DFT results

GeNi5S2 (#139), two-dimensional structure, 2 layers; r²SCAN; WF 5.29 eV
BaIn2Rh, slab model of the (001) surface, about 8 Å thick, with Mg for the outermost In; SCAN+rVV10; WF 3.40 eV
La4PdRh (101) (#124), 9.5 Å film; WC; WF 1.96 eV
kotulskite (PdTe) (#194), (11-20) surface, 12.5 Å film; PBEsol; WF 4.70 eV
GeNbSc (001) (#129), 22.1 Å film; r²SCAN; WF 2.61 eV
CuRuZn2 (11-20) (#166), 13.4 Å film; PBEsol; WF 4.23 eV
In5Ti2, slab model of the (100) surface, about 10 Å thick; HSE06 (remark: doubtful: the cells may be in different spin or electronic states, so their differences needn't come from the stated change); WF 3.91 eV
Ru3Ta (0001) (#166), 8.8 Å film; r²SCAN; WF 4.56 eV
Sc2CoSi2 (P4/mbm), (100) surface, 15.2 Å film; r²SCAN; WF 3.48 eV
GaRh3 (311) (#221), 11.4 Å film; AM05; WF 4.58 eV
Ni2Ta3 (110) (#139), 8.9 Å film; PBEsol; WF 4.70 eV
Sc2Si3 (Fdd2), (100) surface, 4.5 Å film; MS1; WF 3.18 eV
CoFe5Ni4 (110) (#83), 7.9 Å film; r²SCAN; WF 4.16 eV
Au3La3Mg2Sn (010) (#38), 19.6 Å film; HSE06; WF 3.04 eV
N6ScZr5 (010) (#12), 9.6 Å film; HSE06; WF 2.36 eV
AuNbTi (001) (#129), 9.2 Å film; r²SCAN+SOC; WF 4.66 eV
rock-salt AsIn (110), 12.0 Å film; HSE06; WF 4.80 eV [lab value: AsIn (F-43m): work function 4.9 eV (single crystal, (110) face, cleaved facet)]
CoPt2Rh (10-10) (#166), 7.8 Å film; PBEsol; WF 5.25 eV
IrNb2S6 (#12), two-dimensional structure, 1 layer; vdW-DF (remark: doubtful); WF 5.12 eV
Al3Sc2Zn (10-10) (#194), 4.6 Å film; HSE06; WF 3.72 eV
Ca2YZn3 (110) (#123), 7.6 Å film; LDA; WF 3.35 eV
Cr5W (100) (#12), 8.6 Å film; vdW-DF-cx; WF 4.39 eV
Ga2In3Mg4 (001) (#12), 8.9 Å film; MS-B86bl; WF 4.12 eV
Ga-III (101) (#139), 9.5 Å film; HSE12s (remark: doubtful); WF 3.97 eV [lab value: Ga (Cmce): work function 4.16 eV (mean of literature values, surface cleanliness less certain)]